First-principles data

## AlTcTi2 (Fm-3m)
linear response in r2SCAN results
electron-phonon coupling parameter λel-ph: 0.23

## Bi2ZnZr6 (P-62m)
linear response in r2SCAN results
electron-phonon coupling parameter λel-ph: 0.21